First-principles data

## F3HK2Mg in Immm
r2SCAN with spin–orbit coupling results
spin-splitting energy ΔE (VB): 0.00 meV
valence-band linear Rashba/Dresselhaus spin-splitting coefficient: 0.00 eV Å
conduction-band spin splitting: 0.00 meV
coefficient α of the linear-in-k spin splitting in the conduction band: 0.00 eV Å